First-principles data

gaseous Si(OMe)3(O2CH) (name: (formato)trimethoxysilane) was studied in ωB97M-V without VV10//ωB97X-D3(BJ), where its electric dipole moment equals 1.58 D.
gaseous Hf(OSiH2OSiH2OH)(MeCp)2(CH3) was studied in ωB97X-D3(BJ), where its electric dipole moment equals 3.77 D.
Within ωB97X-D3(BJ), gaseous W(OH)2F4 is found to have an electric dipole moment of 3.25 D.
Within ωB97M-V without VV10//ωB97X-D3(BJ), gaseous SnFBr3 (name: tribromofluorotin) is found to have an electric dipole moment of 1.50 D.
the Br + Nb system (two neutral atoms in free space) (lowest-lying state found, taken as positive with the positive pole at Nb) was studied in scalar-relativistic r2SCAN, where its μ(R = 2.2 Å) equals 2.36 D.
Within ωB97M-V without VV10//ωB97X-D3(BJ), gaseous Rh(Me-amd)(cod) (name: (1,5-cyclooctadiene)(N,N'-dimethylacetamidinato)rhodium) is found to have an electric dipole moment of 1.85 D.
gaseous NiCl2(tmeda) (tmeda: tetramethylethylenediamine) was studied in PBE0-D3(BJ), where its molecular dipole moment equals 7.78 D, its HOMO level equals -6.90 eV, its theoretical E$_{LUMO}$ − E$_{HOMO}$ equals 5.13 eV, its zero-point vibrational correction equals 604.5 kJ/mol, its S° at T = 298 K equals 502 J/(mol K) and its strongest IR band position (harmonic) equals 3021 cm^-1.
Within ωB97M-V without VV10//ωB97X-D3(BJ), gaseous RhF(OH) (name: fluoro(hydroxo)rhodium) is found to have an electric dipole moment of 2.34 D.
gaseous GeF4(NCMe) (name: (acetonitrile)tetrafluorogermanium) was studied in ωB97M-V without VV10//ωB97X-D3(BJ), where its electric dipole moment equals 8.52 D.
Within scalar-relativistic r2SCAN, an isolated pair of neutral Li and Tc atoms (lowest electronic state found, positive if the Tc end is positive) is found to have a μ(R = 0.1 Å) of 0.71 D, a μ(R = 0.125 Å) of 0.72 D, a μ(R = 0.15 Å) of 0.72 D, a μ(R = 0.2 Å) of 0.74 D, a μ(R = 0.25 Å) of 0.82 D and a μ(R = 0.3 Å) of 0.93 D.
Within ωB97M-V without VV10//ωB97X-D3(BJ), gaseous RuEt(CO)2 (name: dicarbonyl(ethyl)ruthenium) is found to have an electric dipole moment of 2.86 D.
an isolated pair of neutral P and Sn atoms (lowest electronic state found, positive if the Sn end is positive) was studied in scalar-relativistic r2SCAN, where its μ(R = 1.2 Å) equals 0.52 D, its μ(R = 1.3 Å) equals 0.56 D, its μ(R = 1.4 Å) equals 0.72 D, its μ(R = 1.5 Å) equals 0.94 D, its μ(R = 1.6 Å) equals 1.18 D and its μ(R = 1.8 Å) equals 1.63 D.